Computed values

Compound; System; Method; Remark; Zero-point vibrational energy (ZPVE) correction to the forward barrier height, with H [eV]; Zero-point energy contribution to the forward reaction barrier for deuterium [eV]; ZPE(transition state) − ZPE(final state) for hydrogen [eV]; ΔZPE of the reverse barrier with deuterium [eV]; Reaction-energy shift from zero-point motion for ¹H [eV]; ZPE(final state) − ZPE(initial state), D isotope [eV]
O vacancy close to the o-Hf0.5Zr0.5O2(100)/a-SiO2 heterointerface; 0.3 Å into the orthorhombic Hf0.5Zr0.5O2 from interface 2, total charge 0, reaction: the O vacancy + H2 → 2 H on its cations; r²SCAN; "one path at one site in one model; may include a change elsewhere in the stack; only H's modes are counted; not checked against measurements"; 0.068; 0.048; -0.062; -0.044; 0.130; 0.092
regular carbon-carbon bond close to the polar-face 4H-SiC/SiO2 interface in model 4; 1.1 Å into the 4H-SiC from interface 1, the Si face, (0001), of 4H-SiC against SiO2, total charge 0, reaction: C-C + H2O → C-OH + H-C; r²SCAN; "one path at one site in one model; only H's modes are counted, with one too many at the saddle; not checked against measurements"; -0.015; -0.010; 0.007; 0.005; -0.021; -0.015